First-principles data

| Formula | Symmetry | Theory | Result |
|---|---|---|---|
| Nb2W2Se5Te3 | P3m1, no. 156 | DFT (PBE) | mean density of states in a window of roughly ±0.4 eV centred on EF 0.444 states/eV per atom |
| TaTiN2 | P-6, no. 174 | DFT (PBEsol) | lattice parameter a 5.112 Å; unit-cell edge length c 5.674 Å; density 9.964 g/cm^3; ⟨dNN⟩ 2.053 Å; minimum first-shell distance around Ti 2.106 Å; largest Ti–ligand distance in the first coordination shell 2.119 Å |